First-principles data

| Compound | Case | Functional | Deformation energy of the surface [eV] | Deformation energy of the adsorbate [eV] | Interaction energy of the deformed adsorbate and surface [eV] | Nonlocal dispersion term of the adsorption energy [eV] | Zero-point energy change on adsorption [eV] | Highest harmonic wavenumber of the adsorbate [cm-1] |
|---|---|---|---|---|---|---|---|---|
| HfCl4 adsorbed on bare Ir(111) | coverage 0.98 per nm², intact | r2SCAN+rVV10 | 0.28 | 2.68 | -5.24 | -0.85 | 0.02 | 364 |